1. Ca1 N2 Zn2 [P3̄m1]: diffusion Monte Carlo on cohesion (with LDA's fixed nodes, against r2SCAN) DMC correction to E_coh -0.14 eV/atom
2. MgSO4 [Pnma]: diffusion Monte Carlo on cohesion (with LDA's fixed nodes, against r2SCAN) DMC correction to E_coh -0.08 eV/atom
3. P4 Sr3 [Fdd2]: diffusion Monte Carlo on cohesion (with LDA's fixed nodes, against r2SCAN+rVV10) DMC correction to E_coh -0.32 eV/atom
4. Mg3TeO6 [R-3]: diffusion Monte Carlo on cohesion (with LDA's fixed nodes, against r2SCAN) DMC correction to E_coh -0.18 eV/atom
5. LiBO2 [P21/c]: diffusion Monte Carlo on cohesion (with LDA's fixed nodes, against r2SCAN) DMC correction to E_coh -0.01 eV/atom
6. Sr2SiS4 [P21/m]: diffusion Monte Carlo on cohesion (with LDA's fixed nodes, against r2SCAN) DMC correction to E_coh -0.03 eV/atom
7. Be1 Se2 Zn1 [I4̄2d]: diffusion Monte Carlo on cohesion (with LDA's fixed nodes, against r2SCAN) DMC correction to E_coh -0.08 eV/atom
8. Mg3Te2Se [Cc]: diffusion Monte Carlo on cohesion (with LDA's fixed nodes, against r2SCAN) DMC correction to E_coh 0.03 eV/atom
9. Ca1 P1 Rb1 S4 [P2₁/m]: diffusion Monte Carlo on cohesion (with LDA's fixed nodes, against r2SCAN) DMC correction to E_coh -0.06 eV/atom
10. Be2 Mg1 Se3 [Cc]: diffusion Monte Carlo on cohesion (with LDA's fixed nodes, against r2SCAN) DMC correction to E_coh -0.10 eV/atom
11. Ba2 O6 Te1 Zn1 [Fm3̄m]: diffusion Monte Carlo on cohesion (with LDA's fixed nodes, against r2SCAN) DMC correction to E_coh -0.33 eV/atom
12. Ba1 H3 Li1 [Pm3̄m]: diffusion Monte Carlo on cohesion (with LDA's fixed nodes, against r2SCAN) DMC correction to E_coh 0.02 eV/atom
13. Mg1 O7 P2 Sr1 [P2₁/c]: diffusion Monte Carlo on cohesion (with LDA's fixed nodes, against r2SCAN) DMC correction to E_coh -0.02 eV/atom
14. As2 Se2 Te1 [C2/m]: diffusion Monte Carlo on cohesion (with LDA's fixed nodes, against r2SCAN+rVV10) DMC correction to E_coh -0.23 eV/atom
15. beta-K₂SO₄: diffusion Monte Carlo on cohesion (with LDA's fixed nodes, against r2SCAN) DMC correction to E_coh -0.07 eV/atom
16. α-B2O3 [P3121]: diffusion Monte Carlo on cohesion (with LDA's fixed nodes, against r2SCAN) DMC correction to E_coh -0.04 eV/atom
17. ordered BeSiAs₀.₅P₁.₅ [C2]: diffusion Monte Carlo on cohesion (with LDA's fixed nodes, against r2SCAN+rVV10) DMC correction to E_coh -0.24 eV/atom
18. LiCl·H₂O [Cmcm]: diffusion Monte Carlo on cohesion (with LDA's fixed nodes, against r2SCAN+rVV10) DMC correction to E_coh 0.01 eV/atom
19. B12 Cs2 I12 [R3̄]: diffusion Monte Carlo on cohesion (with LDA's fixed nodes, against r2SCAN) DMC correction to E_coh -0.04 eV/atom
20. Ba2Mg3H10 [C2/m]: diffusion Monte Carlo on cohesion (with LDA's fixed nodes, against r2SCAN) DMC correction to E_coh -0.06 eV/atom
21. β-TeO₃: diffusion Monte Carlo on cohesion (with LDA's fixed nodes, against r2SCAN) DMC correction to E_coh -0.36 eV/atom
22. Rb2Na(CO3)F [C2]: diffusion Monte Carlo on cohesion (with LDA's fixed nodes, against r2SCAN) DMC correction to E_coh 0.05 eV/atom
23. spinel Y₂MgS₄: diffusion Monte Carlo on cohesion (with LDA's fixed nodes, against r2SCAN) DMC correction to E_coh 0.03 eV/atom
24. As2 Te5 [Fdd2]: diffusion Monte Carlo on cohesion (with LDA's fixed nodes, against r2SCAN+rVV10) DMC correction to E_coh -0.18 eV/atom
25. Li5SbO5 [C2/m]: diffusion Monte Carlo on cohesion (with LDA's fixed nodes, against r2SCAN) DMC correction to E_coh 0.05 eV/atom
26. Ca1 O3 Se1 [P2₁]: diffusion Monte Carlo on cohesion (with LDA's fixed nodes, against r2SCAN) DMC correction to E_coh -0.12 eV/atom
27. Ca2 O4 Zr1 [Pbam]: diffusion Monte Carlo on cohesion (with LDA's fixed nodes, against r2SCAN) DMC correction to E_coh 0.00 eV/atom
28. Se2 Te1 [C2]: diffusion Monte Carlo on cohesion (with LDA's fixed nodes, against r2SCAN+rVV10) DMC correction to E_coh -0.27 eV/atom
29. As1 Li1 O4 Rb2 [Cmc2₁]: diffusion Monte Carlo on cohesion (with LDA's fixed nodes, against r2SCAN) DMC correction to E_coh 0.06 eV/atom
30. Ba1 Mg2 S3 [Immm]: diffusion Monte Carlo on cohesion (with LDA's fixed nodes, against r2SCAN) DMC correction to E_coh -0.06 eV/atom
31. rock-salt CaS [Fm-3m]: diffusion Monte Carlo on cohesion (with LDA's fixed nodes, against r2SCAN+rVV10) DMC correction to E_coh -0.29 eV/atom
32. Li6O(AsO4)Cl [F-43m]: diffusion Monte Carlo on cohesion (with LDA's fixed nodes, against r2SCAN) DMC correction to E_coh 0.07 eV/atom